Simulation summary

## TaMoN2 (space group P-6m2), neutral Ta-on-Mo antisite, 36-atom cell, from the pure elements
DFT-PBE results
remark: doubtful: it includes the strain energy of another functional's geometry
E_form: -1.85 eV

## S1 Se1 Sn1 (space group P3m1), neutral Sn monovacancy (next to 3 S and 3 Se), 36-atom cell, from the pure elements
SevenNet-0 (machine-learned potential) results
remark: doubtful: it includes the strain energy of another functional's geometry
E_form: 3.96 eV

## Se5 Te3 W4 (space group Pm), neutral Te monovacancy (site 2 of 3), 24-atom cell, from the pure elements
DFT (LDA) results
remark: doubtful: it includes the strain energy of another functional's geometry
E_form: 2.97 eV

## Sb4 Se1 Te5 (space group P-1), neutral antisite Se on the Te sublattice (site 1 of 3), 30-atom cell, from the pure elements
r²SCAN+rVV10 results
remark: doubtful: it includes the strain energy of another functional's geometry
E_form: -0.10 eV

## SnGe2Si3N8 (space group Pm), neutral N vacancy (site 8 of 8), 28-atom cell, from the pure elements
DFT-PBEsol results
remark: doubtful
E_form: 3.90 eV

## WMo3 intermetallic (space group P4/mmm), neutral H interstitial, 32-atom cell, W-rich
PET-OMat-S (machine-learned potential) results
E_form: 0.53 eV

## Bi1 Sb1 Se1 Te2 (space group Cm), neutral Se monovacancy (6-fold site), 30-atom cell, from the pure elements
TPSS results
remark: doubtful: it includes the strain energy of another functional's geometry
E_form: 2.09 eV

## tungsten molybdenum boride (WMoB4) (space group R3m), neutral B monovacancy (site 3 of 4), 24-atom cell, from the pure elements
DFT (LDA) results
E_form: 0.47 eV

## L12 Ag3In, neutral H interstitial, 32-atom cell, In-rich
DFT-PBEsol results
remark: doubtful: it includes the strain energy of another functional's geometry
E_form: 0.74 eV

## Mg2ZnO3 (space group C2/m), neutral Mg vacancy (site 1 of 3), 36-atom cell, from the pure elements
DFT-PBE results
E_form: 7.18 eV

## Au2InSnSb2 (space group R3m), neutral Sb vacancy (10-fold site), 24-atom cell, from the pure elements
DFT-PBE results
E_form: 0.17 eV

## tetragonal rutile SnO2, neutral F interstitial, 24-atom cell, Sn-rich
SevenNet-0+D3(BJ) (machine-learned potential) results
E_form: 0.69 eV